First-principles data

Formula  System  Theory  Remark  Activation energy relative to the separately adsorbed reactants [eV]
MoBr2(a) + H(a) → MoBr(a) + HBr(a) on Mo3Si(110) (Si-terminated)  -  RPBE//rev-vdW-DF2  -  1.00
the reaction Mo((CH3)3CN)2(N(CH3)2)2* + O* → Mo((CH3)3CN)2(CH3NCH2)(N(CH3)2)* + OH* on Mo(110) precovered with 4.6 O per nm²  1.75 nm² cell  RPBE//rev-vdW-DF2  -  1.71
the reaction CCHCHCHC* + O* → CCHCCHC* + OH* on Ni(111)  -  optB88-vdW//rev-vdW-DF2  the same calculation in rev-vdW-DF2 missed its lab check; a much lower path may exist  2.16
the reaction TaBr5* + AlCl3* → AlBrCl3* + TaBr4* on Al-terminated Al3Ta(110)  -  optB88-vdW//rev-vdW-DF2  the same calculation in rev-vdW-DF2 missed its lab check; close to its periodic image, so may depend on the cell's size; further bonds break past the saddle  0.50
step in which adsorbed RuCl2(CO)3 and adsorbed AlCl3 react to give adsorbed RuCl(CO)3 and adsorbed AlCl4 on Al-terminated RuAl(100)  -  r2SCAN+rVV10//rev-vdW-DF2  the same calculation in rev-vdW-DF2 missed its lab check; only an estimate, as no saddle converged  0.26
reaction Ir(Me-amd)* + O* → Ir* + CH3NC(CH3)(O)NCH3* on Ir(111)  Me-amd: N,N'-dimethylacetamidinate  rev-vdW-DF2  this method missed its lab check; the saddle is only one stage's, and another may be higher; DFT didn't follow the whole path  1.54
CH3NCH2O* + O* → CH3NCHO* + OH* step on the (111) surface of Cu  -  optB88-vdW//rev-vdW-DF2  the same calculation in rev-vdW-DF2 missed its lab check  0.78
reaction Ru(EtCp)(dmpd)* + H* → Ru(EtCp)* + Hdmpd* on Ru(10-15)  Hdmpd: 2,4-dimethyl-1,3-pentadiene, dmpd: 2,4-dimethylpentadienyl  rev-vdW-DF2  this method missed its lab check; the barrier may be far too high, as the path may not begin at the reactant's lowest pose; only an estimate, as no saddle converged  1.69
CHCHC* + O* → CCHC* + OH* step on the (211) surface of Rh  -  RPBE//rev-vdW-DF2  a much lower path may exist  1.83
NH3* + Cl* → NH2* + HCl* step on the (111) surface of Al3Sc with mixed Al/Sc termination  -  rev-vdW-DF2  this method missed its lab check  1.51
H* + WO(OH)* → H2O* + WO* on Si-terminated tetragonal WSi2(112)  -  optB88-vdW//rev-vdW-DF2  the same calculation in rev-vdW-DF2 missed its lab check; the saddle is only one stage's, and another may be higher; DFT didn't follow the whole path  1.88
reaction NH3* + Br* → NH2* + HBr* on Al-terminated γ-TiAl(110)  -  rev-vdW-DF2  this method missed its lab check; a lower minimum lies just before the saddle  1.48
the reaction TiBr* + H* → Ti* + HBr* on Si-terminated C54-TiSi2(111)  -  optB88-vdW//rev-vdW-DF2  the same calculation in rev-vdW-DF2 missed its lab check; the top lies below the separated reactants or products  2.22
step in which adsorbed NiCl2 and adsorbed SiH3 react to give adsorbed NiCl and adsorbed SiH3Cl on Si-terminated NiSi2(111)  -  optB88-vdW//rev-vdW-DF2  the same calculation in rev-vdW-DF2 missed its lab check; the saddle is only one stage's, and another may be higher; DFT didn't follow the whole path  0.82
reaction MoO(OH)* + H* → MoO* + H2O* on Mo/Si-terminated tetragonal MoSi2(110)  -  r2SCAN+rVV10//rev-vdW-DF2  the same calculation in rev-vdW-DF2 missed its lab check; the saddle is only one stage's, and another may be higher; DFT didn't follow the whole path  1.94
reaction Ir(EtCp)* + H* → Ir* + EtCpH* on Si-terminated IrSi(011) (axes b < a < c)  EtCpH: 1-ethylcyclopentadiene  rev-vdW-DF2  this method missed its lab check; the saddle is only one stage's, and another may be higher; a much lower path may exist; DFT didn't follow the whole path  2.48
β-Mo2N(001) surface reaction MoNI(ad) + H(ad) → MoN(ad) + HI(ad) (Mo/N termination)  -  RPBE//rev-vdW-DF2  only an estimate, as no saddle converged  2.75
reaction Co(tmeda)Cl* + Al(CH3)3Cl* → Co(tmeda)(CH3)Cl* + Al(CH3)2Cl* on Al/Co-terminated CoAl(110)  tmeda: tetramethylethylenediamine  rev-vdW-DF2  this method missed its lab check; a lower minimum lies just before the saddle; only an estimate, as no saddle converged  0.61
conversion of adsorbed RhF6 and adsorbed AlCl3 into adsorbed RhF5 and adsorbed AlCl3F on Al/Rh-terminated RhAl(110)  -  r2SCAN+rVV10//rev-vdW-DF2  the same calculation in rev-vdW-DF2 missed its lab check; only an estimate, as no saddle converged; the top lies below the separated reactants or products  -1.67
Ti(NH2)Br* + H* → Ti(NH2)* + HBr* step on the (100) surface of TiN with mixed N/Ti termination  -  RPBE//rev-vdW-DF2  freeing the products takes more than this barrier; a lower minimum lies just before the saddle; a reactant or product has no intact minimum  2.65
reaction SiH4* + Br* → SiH3* + HBr* on Si-terminated ZrSi2(021) (axes c < a < b)  -  r2SCAN+rVV10//rev-vdW-DF2  the same calculation in rev-vdW-DF2 missed its lab check; a lower path, on which other bonds change too, may exist  1.95